Crystal  Symmetry  Functional  Shear modulus [GPa]  Young's modulus [GPa]
FeTlSe₂  C2/m, monoclinic  r²SCAN  6  16
TaTi₅N₆  C2/m, monoclinic  r²SCAN  190  471
Ti2Pd9Tl  P4/mmm  r²SCAN  73  192
Th₄Ge₃N₂  C2/m, monoclinic  r2SCAN+rVV10  45  113
TaTiCaNaO₆  Pc, monoclinic  r²SCAN  95  237
Nb₅Sr₅O₁₇  Pnnm, orthorhombic  r²SCAN  66  167
Cu₄YGe₂  P4₂/mnm, tetragonal  r²SCAN  42  113
τ-boride Al₂Co₂₁B₆  -  r²SCAN  93  245